Simulation summary

We ran r²SCAN on VOF [#62] and found that its largest atomic moment is 1.52 μB, its magnetisation is 0.66 T and its lead of parallel spins over the best other order is 4 meV per magnetic atom.
We ran r2SCAN+U on ZnMnO2 [#8] and found that its largest atomic moment is 4.00 μB, its magnetisation is 0.00 T and its lead of parallel spins over the best other order is -103 meV per magnetic atom.
We ran r²SCAN on Pb2PdTeO6 [#148] and found that its largest atomic moment is 1.25 μB, its magnetisation is 0.00 T and its lead of parallel spins over the best other order is -42 meV per magnetic atom.
We ran r²SCAN on PbRu2O6 [P-31m] and found that its largest atomic moment is 1.34 μB, its magnetisation is 0.00 T and its lead of parallel spins over the best other order is -220 meV per magnetic atom.
When MgMn2Ni3Ge3 [Pnma] is calculated with r²SCAN (remark: the magnetic order is undecided), the largest atomic moment is 3.92 μB, the magnetisation is 0.02 T, the size of the spin polarisation at Fermi level is 9 % and the lead of parallel spins over the best other order is -15 meV per magnetic atom.
When YbAcBe2Si2 [P63/mmc] is calculated with r²SCAN, the largest atomic moment is 0.25 μB, the magnetisation is 0.08 T, the size of the spin polarisation at Fermi level is 71 % and the lead of parallel spins over the best other order is 8 meV per magnetic atom.
We ran HSE on MoF3 [#167] and found that its largest atomic moment is 1.71 μB, its magnetisation is 0.00 T and its lead of parallel spins over the best other order is -60 meV per magnetic atom. Measurements on it find an ordered moment of 3 μB (rhombohedral VF3 type, for Mo, approximate, neutron diffraction).
We ran r²SCAN on KMn4AsS3 [#65] and found that its largest atomic moment is 3.92 μB, its magnetisation is 0.00 T and its lead of parallel spins over the best other order is -455 meV per magnetic atom.
We ran r2SCAN+U on AgVF7 [#5] and found that its largest atomic moment is 0.48 μB and its magnetisation is 0.00 T.
When Cs3CoFeO5 [#40] is calculated with r2SCAN+U, the largest atomic moment is 3.49 μB, the magnetisation is 0.00 T and the lead of parallel spins over the best other order is -385 meV per magnetic atom.
When Mn3FeGeAs [#25] is calculated with r²SCAN, the largest atomic moment is 3.83 μB, the magnetisation is 0.74 T, the size of the spin polarisation at Fermi level is 18 % and the lead of parallel spins over the best other order is -89 meV per magnetic atom.
We ran r2SCAN+U on Mn2SbO6 [#136] and found that its largest atomic moment is 3.16 μB, its magnetisation is 0.86 T, its size of the spin polarisation at Fermi level is 100 % and its lead of parallel spins over the best other order is 20.9 meV per magnetic atom.